DFT results

Cd2ZnTe3 in C2, monoclinic; DFT-r2SCAN; CBM effective mass 0.10 mₑ